First-principles data

orthorhombic TlHCO2 (No. 52) was studied in r2SCAN, where its average Bader volume per Tl atom equals 32.0 Å^3, its average Bader volume per H atom equals 6.8 Å^3, its average Bader volume per C atom equals 6.3 Å^3 and its average Bader volume per O atom equals 16.4 Å^3. monoclinic AgSb2 (No. 14) was studied in r2SCAN+rVV10, where its average Bader volume per Ag atom equals 24.2 Å^3 and its average Bader volume per Sb atom equals 31.7 Å^3. Within r2SCAN, tetragonal Si3C (No. 115) is found to have an average Bader volume per Si atom of 13.5 Å^3 and an average Bader volume per C atom of 18.3 Å^3. Within r2SCAN+rVV10, monoclinic C15H12BrNO (No. 4) is found to have an average Bader volume per C atom of 10.4 Å^3, an average Bader volume per H atom of 5.9 Å^3, an average Bader volume per O atom of 16.6 Å^3, an average Bader volume per N atom of 16.0 Å^3 and an average Bader volume per Br atom of 38.5 Å^3. Within r2SCAN, tetragonal BiPd6Fe (No. 123) is found to have an average Bader volume per Fe atom of 11.0 Å^3, an average Bader volume per Pd atom of 16.2 Å^3 and an average Bader volume per Bi atom of 18.5 Å^3. Within r2SCAN, Y4Cu3Ga (Pmm2) is found to have an average Bader volume per Y atom of 18.0 Å^3, an average Bader volume per Cu atom of 25.6 Å^3 and an average Bader volume per Ga atom of 28.8 Å^3. Cr2CoIr8 (C2/m) was studied in r2SCAN, where its average Bader volume per Cr atom equals 9.0 Å^3, its average Bader volume per Co atom equals 9.5 Å^3 and its average Bader volume per Ir atom equals 15.4 Å^3. rhombohedral Lu2O3 (No. 167) was studied in r2SCAN, where its average Bader volume per Lu atom equals 12.2 Å^3 and its average Bader volume per O atom equals 14.6 Å^3.